antiperovskite CInY3 (310) surface by r2SCAN+rVV10 -> work function φ 3.0 eV